When a two-dimensional crystal of tetragonal TiNbSe (P4/nmm, tetragonal) (N = 2 layers) is calculated with HSE06+D3(BJ) (remark: doubtful), the WF is 4.38 eV.

When rhombohedral CaSn2 (11-20) (R-3m, rhombohedral) (d_slab = 8.8 Å) is calculated with DFT (PBEsol), the WF is 3.81 eV.

When the (101) surface of Pd3ZnIn2 (P4/mmm) (12.0 Å film) is calculated with hybrid DFT (HSE06), the WF is 4.22 eV.

We ran DFT (PBEsol) on a (110)-cut slab of RhCu4Al5 (roughly 9 Å in thickness, a {310} face of the cubic parent, outermost copper substituted with cobalt) and found that its WF is 4.26 eV.

When the (101) surface of Zr5RuCo4 (P4/mmm) (9.3 Å film) is calculated with HSEsol, the WF is 3.97 eV.

We ran DFT (r2SCAN) on tetragonal Ca2Pt2Pd2P3 (100) (I-4m2, tetragonal) (d_slab = 4.1 Å) and found that its WF is 4.22 eV.

We ran hybrid DFT (HSE06) on the (010) surface of La5NiTe2 (Pbam) (12.5 Å film) and found that its WF is 2.78 eV.

We ran DFT (LDA) on monoclinic La2C2O (010) (C2/c, monoclinic) (d_slab = 6.4 Å) (remark: doubtful) and found that its WF is 2.20 eV.

When the (100) surface of Ir2Rh (I4/mmm) (5.4 Å film) is calculated with DFT (PBEsol), the WF is 5.01 eV.

When the (110) surface of MoCoGa (F-43m) (11.8 Å film) is calculated with r2SCAN+rVV10, the WF is 4.56 eV.

We ran DFT (PBEsol) on hexagonal WN2 (11-20) (P6_422, hexagonal) (d_slab = 12.6 Å) and found that its WF is 5.27 eV.

When a sheet of HfMoSn2Se8 (C2/m) (1 layer) is calculated with r2SCAN+rVV10 (remark: not the ground state), the WF is 6.03 eV.